[r²SCAN] ZrIr(001) surface (Cmcm, #63), terminated by ZrIr over ZrIr: surface energy σ = 2.2 J/m^2
[r2SCAN with HSE06 band edges] Ti3Sn7O20 (Cmmm), interstitial O (remark: further charges may be stable): (0/-2) level relative to the valence band maximum = 2.54 eV, (0/-2) level's depth below the conduction band minimum = 1.16 eV
[r2SCAN+rVV10 with HSE06 band edges] Ba(AsF₆)₂ (barium hexafluoroarsenate) (P1, #1), Mo_As, Wyck. 1a, frac. coords. 0.49 0.54 0.26: (+1/0) level relative to the valence band maximum = 4.01 eV, donor ionization energy (+1/0) = 4.05 eV, acceptor ionization energy (0/-1) = 6.51 eV, (0/-1) level's depth below the conduction band minimum = 1.54 eV
[r2SCAN+rVV10] C₈H₈Cu₂Mo₄N₄O₁₃ (P1̄, #2): exfoliation energy normalised by in-plane area = 18.9 meV/Å², energy cost per atom of exfoliating a layer = 25 meV/atom, ionisation energy I of the free-standing layer = 4.39 eV, electron affinity (EA) of a single layer = 3.32 eV
[r2SCAN with HSE06 band edges] Ag₃NSeO₃ (R3c, #161), S_N, host decomposition products as atomic reservoirs: energy of defect formation with the Fermi level at the gap centre = 2.19 eV
[PBE0] HfSiO₄ (hafnium silicate) (I4₁/amd, #141), Si_Hf-Ti_Hf complex: (+1/0) level relative to the valence band maximum = 1.07 eV, acceptor ionization energy (0/-1) = 4.02 eV, (-1/-2) level relative to the valence band maximum = 5.87 eV, (-2/-3) level relative to the valence band maximum = 6.25 eV
[HSE06] strontianite (SrCO3) (Pnma), (001) surface, ending in SrO over 2 O, from the bulk band edges: electron affinity = -0.6 eV
[r²SCAN] Ba₃In₂O₆ (I4/mmm, #139), neutral v_Ba, 4e (0, 0, 0.18), Ba-rich environment: formation energy E_f = 8.0 eV
[r2SCAN with HSE06 band edges] vysotskite (PdS) (P42/m), interstitial Cu, in the growth that favours it most: formation energy (charge +1, Fermi level at VBM) = -0.16 eV, formation energy (charge 0, Fermi level at VBM) = 0.67 eV
[HSE06] CsCdAuS₂(111) surface (Cmme, #67), terminated by half a layer of Au over Cs, from the bulk band edges: VBM depth below vacuum = 4.7 eV
[r²SCAN] Y₂Mo₄O₁₅(010) surface (P2₁/c, #14), terminated by O over O, O, Mo, O and O: change in distance of the outermost O atoms from the slab midplane on relaxation = 0.27 Å
[r2SCAN with HSE06 band edges] La₃Cu₃Sb₄ (I4̄3d, #220), Hᵢ: (+1/0) level relative to the valence band maximum = 0.53 eV, donor ionization energy (+1/0) = 0.01 eV
[r2SCAN+rVV10 with HSE06 band edges] KNaTe (Pnma, #62), v_Na (remark: further charges may be stable): N_unpaired (q = 0) = 1, N_unpaired (q = -1) = 0.00
[r²SCAN] LaY7O12 (C2/c), (001) surface, ending in Y4O6 over O, from the bulk band edges: electron affinity = 0.5 eV
[r²SCAN] Cd₂SnSiP₄ (I4̄, #82): energy above the ground-state hull = 4 meV/atom, cohesive energy of the solid = 3.18 eV atom⁻¹, mass density = 4.41 g/cm3, ΔH_f (incl. SOC) = -0.230 eV atom⁻¹
[HSE06] LaCuS₂ (P2₁/c, #14), Co_Cu: (+1/0) level relative to the valence band maximum = 0.94 eV, donor ionization energy (+1/0) = 1.25 eV
[r²SCAN] Mn3Pt (P-4m2), (100) surface, ending in MnPt over 2 Mn: WF = 4.1 eV
[r2SCAN+rVV10] BaCuScTe3 (Cmcm), (011) surface, ending in Cu over 2 Te, from the bulk band edges: electron affinity = 4.4 eV
[r²SCAN] Pt₀.₇₅Pd₀.₂₅Si (Pnma, #62), disordered solid solution: enthalpy of formation = -0.7 eV atom⁻¹
[r2SCAN with HSE06 band edges] Cu₂InAlS₄ (I4̄2m, #121), F_S: N_unpaired (q = +1) = 0.00, N_unpaired (q = 0) = 1, N_unpaired (q = -1) = 0.00
[r2SCAN+U+rVV10] CoSeO₄·5H₂O(011̄) surface (P1̄, #2), terminated by H (out of OH₃) over H (out of OH), O, half a layer of O, H, H, half a layer of O, O (out of OH), SeH, OH₂ (out of OH₃) and H, from the bulk band edges: VBM depth below vacuum = 6.3 eV
[r²SCAN] UIrSi₃(100) surface (I4mm, #107), terminated by UIrSi₃ over UIrSi₃: WF = 4.2 eV
[r2SCAN with HSE06 band edges] Mg₃WN₄ (Pmn2₁, #31), v_Mg, Wyck. 2a, frac. coords. 0 0.16 0: (-1/-2) level relative to the valence band maximum = 1.62 eV, (-1/-2) level's depth below the conduction band minimum = 3.21 eV
[r2SCAN+U] Ca3Mn2O7 (Cmc21), (100) surface, ending in O over Ca, from the bulk band edges: VBM depth below vacuum = 4.4 eV